First-principles data

[PET-OMat-S (machine-learned potential)] CuPt2Zn intermetallic in I-4m2: E_f = -0.27 eV per atom
[DFT (PBEsol)] Sr2AgCu in R3m: density of states within about 0.2 eV of the Fermi energy = 0.608 states/eV per atom, shear modulus (VRH average) = 10.29 GPa, Young's modulus (Voigt–Reuss–Hill average) = 26.96 GPa, c11 = 53.18 GPa, c12 = 26.18 GPa, c13 = 11.42 GPa
[vdW-DF-C09] ordered W0.8Mo0.2 in C2/m: density of states within about 0.2 eV of the Fermi energy = 0.490 states/eV per atom
[DFT (r2SCAN)] Sc3CuNi2 in P4/mmm: volumetric mass density = 5.450 g cm⁻³, average nearest-neighbor distance ⟨dNN⟩ = 2.740 Å, cell length a = 3.172 Å, c lattice constant = 9.564 Å, mean distance d_avg of the 14 nearest atoms from the Cu site = 2.967 Å
[DFT (r2SCAN)] La2OTeS in Ima2: E_f = -2.71 eV per atom
[DFT (PBEsol)] ordered AgSbSe1.5S1.5 in Cm (remark: doubtful: the cell and its end members may not have kept one structure): excess enthalpy over a mechanical mixture of Cmcm AgSbSe3 and Cmcm AgSbS3 = 7.508 meV atom⁻¹
[r2SCAN+D3(BJ)] ordered In0.75Ga0.25Se in R3m, ε_biax = -1.5% in the (0001) plane (remark: without LO-TO splitting): ω_max(Γ) = 269 cm-1
[DFT (LDA)] KZrO3 in C2/m: E_f = -2.96 eV per atom
[hybrid DFT (HSE06)] NbAu intermetallic in Pmma, fixed NbPt cell: computed bandgap = 0.00 eV
[hybrid DFT (HSE06)] Zn2Mg4S4TeSe in Cm: cell length a = 7.084 Å, cell parameter along the b axis = 12.14 Å, c lattice constant = 6.653 Å, volumetric mass density = 3.267 g cm⁻³, average nearest-neighbor distance ⟨dNN⟩ = 2.428 Å, β angle of the conventional unit cell = 90.16 degrees
[DFT (PBEsol)] ZrNbAl2Ga2 intermetallic in Imm2: bulk modulus B = 136 GPa
[RS-DDH] ordered Na1.5Li0.5SrO2 in Cm, biaxially strained by +2% in the (100) plane, cell otherwise fixed: computed smallest valence-to-conduction band gap at the same k-point = 5.456 eV
[DFT (PBEsol)] Zr2Hf2CN3 in Pmm2: resistivity ρ at 300 K = 13.0 μΩ cm
[DFT (PBEsol)] sodium lithium calcium phosphide (Na2Li2CaP2) in R-3m, fixed Na2Li2SrP2 cell (remark: without LO-TO splitting): ω_max(Γ) = 388 cm-1
[r2SCAN+D3(BJ)] ordered AlP0.5As0.25Sb0.25 in R3m, ε_biax = +3% in the (0001) plane: atomic volume = 23.9 Å³ per atom
[DFT (PBEsol)] brownmillerite-type In2Sr2O5 (remark: doubtful): one-third of the trace of the high-frequency dielectric tensor = 4.317, directionally averaged long-wavelength refractive index = 2.078